Computed values

crystal & case & theory & remark & Si-H distance in the transition state (breaking bond) [Å] & magnitude of the transition state's imaginary frequency (rigid slab) [cm-1] & net Bader charge on the adsorbate in the transition state [e] & zero-point correction to the forward barrier [eV] \\
\hline
SiH2Cl2* → SiHCl2* + H* step on Ni-terminated δ-Ni2Si(100), indexed with b < a < c, at an Si precoverage of 13.4 nm⁻² & A = 1.05 nm² & rev-vdW-DF2 & the surface itself rearranges & 1.72 & 140 & -0.38 & -0.08 \\
hydrogen transfer to the surface (SiHCl3* → SiCl3* + H*) on Si-terminated CoSi2(111) with an initial Si adatom density of 16.1 nm⁻² & A = 1.12 nm² & rev-vdW-DF2 & - & 1.67 & 240 & -0.35 & -0.11 \\